Calculations on the NV⁻ centre with side-site C in (+1.2, +2, −2)%-strained 3C-SiC with r²SCAN energies of spin-polarised determinants yield a singlet energy relative to the triplet of 0.057 eV. Calculations on the OV⁰ defect in cubic SiC with one carbon atom in a back position at a strain of (−1, −1, +1)% with r²SCAN with broken-symmetry determinants yield a singlet energy relative to the triplet of 0.12 eV. With r²SCAN broken-symmetry total energies, we obtain for NV⁻ in (+0.1, +0.1, 0)%-strained diamond with a back-site Si impurity and ¹³C and ²⁹Si isotope fractions of 0.65% and 6% respectively a singlet energy relative to the triplet of 0.25 eV.